Calculated properties

| formula | symmetry | system | measured | functional | result |
|---|---|---|---|---|---|
| LiSr2ReN4 | P21/m | - | - | r²SCAN+rVV10 | density 6.00 g cm⁻³; signed distance to the hull of all other phases (positive above) -163 meV/atom; cohesive energy 5.15 eV per atom |
| G-phase Ti6Co7Al16 (211) | - | - | - | r2SCAN meta-GGA | specific surface energy 2.1 J m-2 |
| orthorhombic Ta2Pt3Se8 | Pbam, no. 55 | - | - | r2SCAN meta-GGA | maximum directional lattice thermal conductivity at 300 K from the Boltzmann transport equation with r2SCAN 17.22 W m⁻¹ K⁻¹ |
| Y6As5 | C2/m | - | - | r2SCAN meta-GGA | ΔE_f -1.6 eV per atom |
| Zn2Si3O8 | P4332 | - | - | r2SCAN meta-GGA | total magnetic moment per atom 0.0 Bohr magnetons per atom |
| γ-GeTe | - | - | - | r²SCAN's bands fitted to HSE06's (with spin-orbit coupling) | bandgap of the input band structure (HSE06 with SOC) 0.35 eV |
| NaLuO2 | R-3m | - | - | HSE06 hybrid DFT | lattice thermal conductivity along the most conductive direction at 300 K from the Boltzmann transport equation with HSE06 12.72 W m⁻¹ K⁻¹ |
| cubic Mg6TiO8 | Fm-3m, no. 225 | - | - | HSE06 hybrid DFT | lattice thermal conductivity along the most conductive direction at 300 K from the Boltzmann transport equation with HSE06 11.57 W m⁻¹ K⁻¹ |
| nitratine (NaNO3) | R-3c | - | bulk modulus = 26.7 GPa | r2SCAN meta-GGA | K_0 32 GPa |
| rhombohedral Sc2SiI2 | R-3m, no. 166 | - | - | r²SCAN with the gap of HSE06, with independent particles | extinction coefficient k of the film at 193 nm 1.22; thin-film refractive index (n) at λ = 193 nm 1.63 |
| hexagonal K2Te2 | P63/mmc, no. 194 | - | - | r2SCAN meta-GGA | density 3.29 g cm⁻³; signed distance to the hull of all other phases (positive above) -13 meV/atom; cohesive energy 2.58 eV per atom |
| CsLiCrO4 | P21/c | - | - | HSE06 hybrid DFT | calculated VBM–CBM gap 4.5 eV |
| 3R-LaCuO2 | - | - | - | HSE06+D3 | calculated VBM–CBM gap 3.9 eV |
| orthorhombic CaRhAs2 (100) | Pnma, no. 62 | - | - | r²SCAN+rVV10 | specific surface energy 1.2 J m-2 |
| sulvanite-type Cu3NbS4 | - | - | - | r2SCAN meta-GGA | ε_∞ (r2SCAN) 6.12 |
| NaFe4As12 | Im-3 | (110) surface | - | r2SCAN meta-GGA | specific surface energy 1.0 J m-2 |